{"compound": "interface between Ba3Cu and Al2O3", "method": "r2SCAN meta-GGA", "remark": "a learned potential made the glass; this method failed a lab check: effective work function on HfO₂", "effective work function [eV]": 3.104}
{"compound": "interface between V3Ta and ZrO2", "method": "r2SCAN meta-GGA", "remark": "a learned potential made the glass; this method failed a lab check: effective work function on HfO₂", "effective work function [eV]": 3.943}
{"compound": "interface between AgRe and HfO2", "method": "r2SCAN meta-GGA", "remark": "a learned potential made the glass; this method failed a lab check: effective work function on HfO₂", "effective work function [eV]": 3.893}
{"compound": "interface between Ru3Fe and HfO2", "method": "r2SCAN meta-GGA", "remark": "a learned potential made the glass; this method failed a lab check: effective work function on HfO₂", "effective work function [eV]": 4.384}
{"compound": "interface between crystalline Ti3Rh and HfO2, interfacial oxygen 7 nm⁻²", "method": "r2SCAN meta-GGA", "remark": "a learned potential made the glass; this method failed its lab check", "effective work function [eV]": 3.823}
{"compound": "interface between crystalline Os3Ni and HfO2, interfacial oxygen 2 nm⁻²", "method": "r2SCAN meta-GGA", "remark": "a learned potential made the glass; this method failed its lab check", "effective work function [eV]": 4.997}
{"compound": "Ni3Hf on amorphous ZrO2", "method": "r2SCAN meta-GGA", "remark": "a learned potential made the glass; this method failed a lab check: effective work function on HfO₂", "effective work function [eV]": 4.016}
{"compound": "interface between largely disordered Al3Ta and HfO2, interfacial oxygen 7 nm⁻²", "method": "r2SCAN meta-GGA", "remark": "a learned potential made the glass; this method failed its lab check", "effective work function [eV]": 3.461}
{"compound": "interface between SrTi and ZrO2", "method": "r2SCAN meta-GGA", "remark": "a learned potential made the glass; this method failed a lab check: effective work function on HfO₂", "effective work function [eV]": 3.554}
{"compound": "interface between crystalline MoZr and ZrO2", "method": "r2SCAN meta-GGA", "remark": "a learned potential made the glass; this method failed its lab check", "effective work function [eV]": 3.860}
{"compound": "crystalline Ti3MoC4 on amorphous ZrO2 with 4.5 O/nm² between them", "method": "r2SCAN meta-GGA", "remark": "a learned potential made the glass; this method failed its lab check", "effective work function [eV]": 3.885}
{"compound": "crystalline Re3Ti on amorphous ZrO2 with 4.5 O/nm² between them", "method": "r2SCAN meta-GGA", "remark": "a learned potential made the glass; this method failed its lab check", "effective work function [eV]": 4.022}
{"compound": "interface between crystalline Ta3Ru and HfSiO4, interfacial oxygen 7 nm⁻²", "method": "r2SCAN meta-GGA", "remark": "a learned potential made the glass; this method failed its lab check", "effective work function [eV]": 4.659}
{"compound": "interface between crystalline Ta3HfC4 and HfO2", "method": "r2SCAN meta-GGA", "remark": "a learned potential made the glass; this method failed its lab check", "effective work function [eV]": 3.836}
{"compound": "interface between NbTi and HfO2", "method": "r2SCAN meta-GGA", "remark": "a learned potential made the glass; this method failed a lab check: effective work function on HfO₂", "effective work function [eV]": 3.644}
{"compound": "interface between largely disordered Hf3Pd and ZrO2, interfacial oxygen 7 nm⁻²", "method": "r2SCAN meta-GGA", "remark": "a learned potential made the glass; this method failed its lab check", "effective work function [eV]": 3.458}
{"compound": "crystalline MgTa on amorphous HfSiO4 with 2 O/nm² between them", "method": "r2SCAN meta-GGA", "remark": "a learned potential made the glass; this method failed its lab check", "effective work function [eV]": 3.690}
{"compound": "interface between crystalline Cr3W and Al2O3", "method": "r2SCAN meta-GGA", "remark": "a learned potential made the glass; this method failed its lab check", "effective work function [eV]": 4.316}
{"compound": "interface between crystalline Hf3VC4 and ZrO2", "method": "r2SCAN meta-GGA", "remark": "a learned potential made the glass; this method failed its lab check", "effective work function [eV]": 4.149}
{"compound": "AlRu on amorphous SiO2", "method": "r2SCAN meta-GGA", "remark": "a learned potential made the glass", "effective work function [eV]": 3.988, "work function of the parted electrode [eV]": 4.225, "unrelaxed work of separation [J/m²]": 0.818}
{"compound": "largely disordered Lu3Ru on amorphous HfO2 with 7 O/nm² between them", "method": "r2SCAN meta-GGA", "remark": "a learned potential made the glass; this method failed its lab check", "effective work function [eV]": 3.396}
{"compound": "interface between largely disordered CaRu and ZrO2, interfacial oxygen 7 nm⁻²", "method": "r2SCAN meta-GGA", "remark": "a learned potential made the glass; this method failed its lab check", "effective work function [eV]": 3.436}
{"compound": "interface between Ir3Sr and HfO2", "method": "r2SCAN meta-GGA", "remark": "a learned potential made the glass; this method failed a lab check: effective work function on HfO₂", "effective work function [eV]": 3.592}
{"compound": "interface between La and SiO2", "method": "r2SCAN meta-GGA", "remark": "a learned potential made the glass", "effective work function [eV]": 3.219, "work function of the parted electrode [eV]": 2.746}